First-principles data

* H abstraction from Ru(acac)3* by the Ru(0001) surface to form Ru(CH$_{3}$C(O)CHC(CH$_{2}$)O)(acac)2* and H*, acac: acetylacetonate: optB88-vdW//rev-vdW-DF2 (remark: the same calculation in rev-vdW-DF2 missed its lab check) E$_{a}$,app (from the gas-phase reactant) -2.89 eV
* dissociation of adsorbed N$_{2}$H$_{4}$ into 2 adsorbed NH$_{2}$ on Mo(110) at an O precoverage of 8.0 nm⁻², simulation cell of 1.12 nm² in the surface plane: RPBE//rev-vdW-DF2 (remark: any barrier to entering the layer is left out) E$_{a}$,app (from the gas-phase reactant) -0.20 eV
* ZnCl$_{2}$* → ZnCl* + Cl* on Rh(111) already carrying 11.9 × 10¹⁴ Zn adatoms/cm², simulation cell of 1.01 nm² in the surface plane: RPBE//rev-vdW-DF2 (remark: the surface itself rearranges) E$_{a}$,app (from the gas-phase reactant) -1.73 eV